We ran r2SCANh on Hf3SnO8 [P2] and found that its E_form is -3.31 eV atom⁻¹. When NaLiAs2S4 [P1, No. 1] is calculated with r2SCAN+rVV10, the E_form is -0.71 eV atom⁻¹. We ran r2SCAN meta-GGA on Ti6CSe2 [C2/m, No. 12] and found that its E_form is -0.86 eV atom⁻¹. We ran r2SCAN meta-GGA on Ti2Si3 [Fmmm] and found that its E_form is -0.55 eV atom⁻¹.